Simulation summary

thulium iron silicide (TmFe₄Si₂) (space group P4₂/mnm), (100) surface, 3.5 Å thick film by MACE-MPA-0 (machine-learned potential) -> surface formation energy 2.20 J m-2
HfTi2C3 (space group I4/mmm), (110) surface, 13.3 Å film by MACE-MPA-0 (machine-learned potential) -> surface formation energy 2.00 J m-2
calcium bismuth fluoride (CaBi₂F₈) (space group I4/mmm), (101) surface, 10.0 Å thick film by SevenNet-0 (machine-learned potential) -> surface formation energy 0.33 J m-2
Rh-Sn compound RhSn₄ (space group I4₁/acd), (001) surface, 5.8 Å thick film by HSE06 (remark: doubtful: it includes the strain energy of another functional's geometry) -> surface formation energy 0.55 J m-2